First-principles data

PET-OMAD-S (machine-learned potential) predicts that Rb$_3$LaCl$_6$ (space group C2/m) has a volume of 36.2 Å³ per atom.
r2SCAN predicts that SrMgHg$_2$Al$_2$ (space group C2/m) has a volume of 23.3 Å³ per atom.
r2SCAN+D3(BJ) predicts that TaV$_2$SnS$_8$ (space group P2/m) has a volume of 19.9 Å³ per atom.
r2SCAN predicts that Sn$_6$GaBi (space group P4/mmm) has a volume of 26.9 Å³ per atom.